Simulation summary

We ran r2SCAN+rVV10 on the (102) surface of tetragonal CdAg2GeSe4 (I-4, #82) and found that its surface energy per unit area is 0.50 J/m^2.